With rev-vdW-DF2, we obtain for HI adsorbed on Si-terminated MnP-type RhSi(011) (axes b < a < c) (remark: some starts fell apart, so it may be short-lived) a nearest surface Rh distance from adsorbate I of 2.92 Å and an I–H bond length in the adsorbate of 1.67 Å.
Calculations on the gas-phase dissociative electron attachment e⁻ + RhMeCl2 → RhCl2⁻ + CH3 with r2SCAN-D4//ωB97X-D3(BJ) (remark: not checked against measurements; a ground state's spin is unsure) yield a reaction threshold energy from thermochemistry at 0 K of -1.07 eV.
With r2SCAN+rVV10, we obtain for the reaction OH* + Si(nBu)(OH)3 → C4H11O3Si* + H2O (Si(nBu)(OH)3 = butyltrihydroxysilane) on a-Al2O3 (7.2 OH/nm²) (supercell area of 1.11 nm²) (remark: one patch of a glass that a learned potential made; the slab has a lower form) a H–O separation at the saddle point for the bond that forms of 1.19 Å, an Al–O separation at the saddle point for the bond that forms of 2.10 Å, an O–H separation at the saddle point for the bond that breaks of 1.23 Å, an Al–O separation at the saddle point for the bond that breaks of 1.84 Å and a lower limit of the transition-state imaginary frequency of 244 cm^-1.
With dielectric-dependent range-separated hybrid r2SCAN, we obtain for Si on S's site in free-standing monolayer 1T-SnS2 (remark: the same atoms are lower as another defect; such values missed their lab check) a (0/-1) level relative to the valence band maximum of 2.61 eV, a (0/-1) level's depth below the conduction band minimum of 0.97 eV and an ε(0/-1) vs. vacuum of -5.41 eV.
Calculations on F in an interstitial position in zinc-blende AlP with DFT (r2SCAN) yield a fluorine Bader net charge at a total defect charge of +1 of -0.87 e and a fluorine Bader net charge at a total defect charge of -1 of -0.98 e.
With transition-state theory on HSE06-D3(BJ)//r2SCAN+rVV10, we obtain for the reaction N-H* + Si(nPr)Cl3 → N-Si(nPr)Cl2* + HCl (Si(nPr)Cl3 = trichloro(propyl)silane) on amorphous Si3N4 film surface with NH2 and NH site densities of 4.3 and 4.3 nm⁻², respectively (10 Pa gas pressure, 1.16 nm² cell) (remark: r2SCAN+rVV10 missed its lab check on sticking probabilities; its edge-sharing tetrahedra may be unusually reactive; one patch of a glass that a learned potential made; the slab has a lower form) an Arrhenius activation energy of the reaction from the adsorbed state at 250 °C of 0.51 eV, a lg(k/s⁻¹) for the reaction starting from the adsorbed state, 250 °C of 5.6, a log10 k_r (reverse reaction, k_r in s⁻¹) at 250 °C of 8.4 and a log10 of the reaction probability at 250 °C of -4.8.
With hybrid DFT (HSE06), we obtain for an O vacancy near the interface of SiO2 on the ±c polar faces of 4H-SiC (4.3 Å into the amorphous SiO2 from interface 2, the C face, (000-1), of 4H-SiC against SiO2, at a site bonded to 2 Si, Fermi level at the VBM of 4H-SiC, against O2 molecules) (remark: one site in one model; not checked against measurements) a defect formation energy in charge state 0 of 5.71 eV.
Calculations on the antiphase boundary on (110) in InAs (F-43m) (after sliding sideways from the ideal structure, repeated every 30 Å) with DFT (r2SCAN) (remark: not checked against measurements; a shift away from the gap comes only from the repetition; the bands overlap) yield a theoretical BGN of 0.089 eV, a valence band edge shift with respect to the perfect crystal of 0.283 eV and a CBM shift relative to the perfect crystal of 0.195 eV.
With DFT-LDA, we obtain for monoclinic HfO2, space group P21/c, doped with magnesium (3.12% of cation sites) and containing 1.56% compensating oxygen vacancies (+3% biaxial strain relative to the polar phase's (111) plane, lowest-energy orientation for this phase, one Hf31MgO63 SQS cell) (remark: not checked against measurements) a relative energy with respect to the ferroelectric Pca2_1 film of -53.3 meV per formula unit.
With PBEsol on HSE06 geometries, we obtain for the complex formed by a substitutional Mg impurity at the Si site and a substitutional N impurity at the O site in α-quartz SiO2 (#154) (charge +2, spin 1/2, about C1 symmetry, nucleus: O with 2 Si at 1.60 to 1.63 Å, 3.7 Å from the atom with the most spin) a Fermi contact hyperfine coupling a_iso of ¹⁷O of -2.77 MHz, a ¹⁷O anisotropic HFCC A_aniso (A∥ = A_iso + 2A_aniso) of -0.50 MHz, an eQV_zz/h at the ¹⁷O nucleus of -5.28 MHz and a Voronoi spin population of the atom of 0.002 electrons.
With ωB97M-V//ωB97X-D3(BJ), we obtain for the gas-phase dissociation Te(NMe2)2 → Te(NMe2) + NMe2 (remark: not checked against measurements) a bond cleavage energy at 0 K of 1.73 eV.
With HSE06 ΔSCF on r2SCAN geometries, we obtain for an O atom (neighbours In at 2.11 Å (which has 5 O), In at 2.12 Å (6 O), In at 2.13 Å (6 O), In at 2.34 Å (6 O)) in amorphous In2O3 (defect-free, quenched sample 3) (remark: not checked against measurements; a learned potential made the glass) an oxygen 1s core-level binding energy minus its mean value in the film without defects of 0.44 eV.
Calculations on N2 adsorbed on bare Cu2O(111) (coverage 0.81 per nm², intact) with HSE06-D3//r2SCAN+rVV10 (remark: distant slab atoms move, so it may depend on the cell's size; the surface is metastable, as it has a lower form) yield an adsorption energy (negative if bound) of -0.64 eV.
With hybrid DFT (HSE06), we obtain for interstitial H in a stack of monoclinic HfO2(010) between Mo(110) electrodes with 5.6 more O per nm² (interface #1, 1.6 Å from the electrode's outermost atomic layer, 9.4×10¹³/cm²) (remark: one site in one model) a Bader charge transfer from defect to electrode, in electrons gained by the electrode of -0.32 and a charge state of the H atom by Bader charge partitioning of -0.50 e.
Calculations on the aqueous reaction HF + GeH(GeH3)2(SiH3) → GeHF(GeH3)(SiH3) + GeH4 (undissociated molecules at 1 mol/L in pure water, no explicit solvent) with LC-ωPBE-D3(BJ)/SMD//B3LYP-D4 (remark: checked against only a few measurements; the continuum hydrates HF too weakly) yield a ΔG_rxn at 25 °C of -7.9 kJ/mol.
Calculations on the gas-phase ion-pair formation e⁻ + AlMe2(SH) → AlMe(SH)⁺ + CH3⁻ + e⁻ with r2SCAN-D4//ωB97X-D3(BJ) (remark: not checked against measurements) yield a reaction threshold energy from thermochemistry at 0 K of 10.17 eV.
With transition-state theory on optB88-vdW//r2SCAN+rVV10 (no better than guessing on published processes), we obtain for the initial uptake of tetrakis(tert-butoxo)hafnium after the inhibitor (dimethylamino)trimethylsilane (100 Pa; a full layer wherever it stays) on bare W(110) vs. amorphous Si3N4 (4.3 nm⁻² NH2, 4.3 nm⁻² NH) (precursor gas at 10 Pa) (remark: r2SCAN+rVV10 missed its lab check on sticking probabilities; first steps on ideal surfaces, not a film's selectivity; one patch of a glass that a learned potential made; the slab has a lower form; this approach missed its lab check on selectivity; uptake on W(110) may be too high) a log10(R_W(110)/R_Si3N4) for uptake at 150 °C of -19.8, a log10(R_W(110)/R_Si3N4) for uptake at 250 °C of -17.9 and a log10(R_W(110)/R_Si3N4) for uptake at 350 °C of -15.3.
Calculations on interstitial O in indium gallium zinc oxide InGaZnO4 (#10) (ordered cation arrangement, net magnetization 1 μB (q = +1), 0 μB (q = 0)) with DFT (r2SCAN) (remark: one charge would lose its carrier to a band; this method missed its lab check) yield a (+1/0) level relative to the valence band maximum of -0.13 eV and a (+1/0) level's depth below the conduction band minimum of 1.93 eV.
Calculations on the gas-phase dissociative electron attachment e⁻ + SiH2(vinyl) → SiH(vinyl) + H⁻ with CCSD(T)//ωB97X-D3(BJ) (remark: not checked against measurements) yield a reaction threshold energy from thermochemistry at 0 K of 2.08 eV.
Calculations on HCOOH/OH:4H-SiC(0001), with each top-layer Si bonded to a single OH (non-dissociative adsorption, θ = 1.02 nm⁻²) with rev-vdW-DF2//r2SCAN+rVV10 (remark: not checked against measurements; an idealized termination) yield an adsorption energy (negative if bound) of -0.56 eV.
Calculations on the reaction Si-C + HF → Si-F + H-C of one molecule with one Si-C bond in OSG network (SiCOH) of composition Si32C16O48H32 whose bridging units are 25% CH2 (bond with min. E_TS among those tested) with r2SCAN on r2SCAN+rVV10 geometries (remark: barely checked against measurements; the glass is a bond-switching model; probably about 0.2 eV too low, to judge by coupled cluster on molecules) yield a reaction barrier measured from the molecule's most stable state beside the bond of 1.60 eV.
Calculations on F⁻-mediated splitting of YCl2(H2O)-OY(OH)2(H2O) (Y2O3 model cluster) at its Y–O bond under aqueous conditions (pathway with the entering group first bound to the metal, at 1 M etchant with 3 more explicit waters) with ωB97M-V/SMD//B3LYP-D4 (remark: this method missed its lab check; the metal has fewer neighbors than in many solids, so may react far more easily than its film; the metal may hold too few waters; ωB97M-V's barriers on metals are below measured ones; forms with a further bridge, which can be much lower, were left out) yield a free energy of activation ΔG_act (25 °C, max. rise from reactants or any prior minimum) of 53.3 kJ/mol and a lg(k/s⁻¹) per bond from Eyring theory at 25 °C and c(etchant) = 1 mol/L of 3.5.
Calculations on the reaction NH2* + O* → NH* + OH* on Si-terminated PtSi(011) (axes b < a < c) with RPBE//rev-vdW-DF2 (remark: not checked against measurements; the surface itself rearranges) yield a reaction energy for separately adsorbed reactants and products of 0.33 eV.
Calculations on the gas-phase silylation reaction AlH(CH3)2 + SiHCl3 → Al(SiCl3)(CH3)2 + H2 with ωB97X-D3(BJ) yield a molar activation entropy from infinitely separated reactants along the singlet reaction path at 1 bar and 298 K of -167.2 J/(mol K) and a change in zero-point energy on going from the free reactants to the singlet transition state of 1.6 kJ/mol.
Calculations on a short-circuited W(110)/Hf0.5Zr0.5O2(001)/W(110) capacitor with a polar Pca2_1 film (8 cation planes thick, ordered alloy, at +1% biaxial strain, bcc W strained to fit the film, abrupt single-domain model, polarization counted from cubic fluorite, at the interface that the polarization points away from) with r2SCAN+rVV10 (remark: not checked against measurements) yield an interface distance d from the film's terminal cations to the electrode's first atomic layer of 2.78 Å, a buckling of the interfacial electrode plane of 0.22 Å, a Bader charge per unit area of the electrode half nearer the interface of 3.26 e/nm², a Bader atomic charge averaged over the film's outermost O atoms of -1.25 e and a maximum O–cation rumpling at the film's termination (positive for O outward) of 1.49 Å.
With PBEsol on r2SCAN geometries, we obtain for a single Li interstitial in densified amorphous SiO2 (q = +1, mean over supercells) (remark: not checked against measurements; the glass is a bond-switching model) a barrier to diffuse 10 Å from its lowest-energy site of 0.75 eV.
Calculations on the complex formed by a substitutional C impurity at the O site and an O-site vacancy in monoclinic Ga2O3 (charge 0, on the Ga site with 4 O at 1.84 to 1.87 Å, the O site with 3 Ga at 1.84 to 1.94 Å and the O site with 4 Ga at 1.87 to 2.07 Å, atom: O with 4 Ga at 1.82 to 2.23 Å, 2.7 Å from the defect) with r2SCAN ΔSCF (remark: such values missed their lab check) yield a ΔE_B(O 1s) relative to the same site in the perfect lattice of -0.83 eV, an O 1s XPS chemical shift vs. the mean of all oxygen sites in the defect-free crystal of -0.73 eV, an O 1s initial-state CLS vs. the equivalent site in defect-free bulk of -0.78 eV and a final-state relaxation contribution to the O 1s BE shift from the perfect-lattice value at the same site of -0.05 eV.
With LAK on r2SCAN geometries, we obtain for a Zn atom (bonded to 4 O at 1.90 to 2.03 Å) (the lower in coupling of 2 such) in amorphous In-Ga-Zn oxide (In:Ga:Zn = 1:1:4) (defect-free, quenched sample 3) (remark: such values missed their lab check; a learned potential made the glass; the sign means little, as η is near 1) a ⁶⁷Zn quadrupolar coupling constant C_Q of 20.3 MHz.
Calculations on scandium-doped wurtzite GaN (45.8% of cation sites) (0 GPa, one Ga26Sc22N48 quasirandom supercell, spatially uniform +P to −P switching through P6_3/mmc) with DFT (PBEsol) (remark: the same calculation in r2SCAN+rVV10 missed its lab check; real films switch at far lower fields) yield a theoretical intrinsic coercivity from the steepest slope of the polarization-reversal path, forward of 9.5 MV/cm and an intrinsic E_c from the steepest slope of the path (backward) of 9.6 MV/cm.
Calculations on substitutional N at the O site in a-InGaZnO with In:Ga:Zn = 5:1:6 (parent site O, CN = 3: Ga (1.82 Å), In (2.15 Å), In (2.16 Å)) with hybrid DFT (HSE06) (remark: a learned potential made the glass; not checked against measurements, and a related check on crystals missed; the RPA puts such levels lower in energy; one site in one model; may include the glass's own relaxation) yield a (+1/-1) level's depth below the conduction band minimum of 0.16 eV.
Calculations on Cu/Cu(111), single adatom at an A-type step with alternating Cu and Al edge atoms with transition-state theory on RPBE with r2SCAN+rVV10's prefactor (remark: the same calculation in r2SCAN+rVV10 missed its lab check on barriers; the added element's arrangement is assumed) yield a downhill hop rate across the step edge, per path, 25 °C of 3.8e+08 s⁻¹, a downhill hop rate across the step edge, per path, 100 °C of 2.2e+09 s⁻¹, a downhill hop rate across the step edge, per path, 250 °C of 1.6e+10 s⁻¹ and a downhill hop rate across the step edge, per path, 400 °C of 4.9e+10 s⁻¹.
Calculations on Pt on Ge's site in GeSi3 (P-4m2) (an ordered alloy) with r2SCAN with HSE06 band edges (remark: such peaks were too low in GaN; this method missed its lab check on levels) yield a peak emission energy E_em for electron capture at charge +1 (if radiative) of 0.53 eV.